Calculated properties

| Crystal | Symmetry | Functional | Remark | Result |
|---|---|---|---|---|
| HfSnSi2O8 | No. 119 | MACE-MPA-0 (machine-learned potential) | - | V/N 11.0 Å3/atom |
| Pt2Ni3Cu | No. 10 | EAM (force field) | without LO-TO splitting | maximum zone-center phonon frequency (no LO-TO splitting) 274 cm^-1 |